Computed values

Calculations on C2CaCl6O6S2 (R-3) with SOGGA (remark: doubtful) yield a hole effective mass (harmonic mean over directions) of 3.293 mₑ.